First-principles data

Crystal	Space group	Case	Theory	Remark	Result
VCuAl	No. 129	(100) plane strained biaxially by -1.5%	PET-OMAD-S (machine-learned potential)	-	elastic strain energy 2.403 meV atom⁻¹; mean in-plane stress σ∥ (positive = tensile) -1.916 GPa
KNiO6I	No. 149	uniaxial [0001] strain of -1.2%	PBEsol	doubtful	hole conductivity effective mass (directional harmonic mean) 4.237 m_0